DFT results

low-density a-InGaZnO4 model with ρ = 5.53 g·cm⁻³, O atom (bonded to 2 In and 2 Zn at 1.93 to 2.37 Å), defect-free, quenched sample 5; LAK on r²SCAN geometries (remark: such values missed their lab check; a learned potential made the glass); quadrupole coupling C_Q of ¹⁷O 2.84 MHz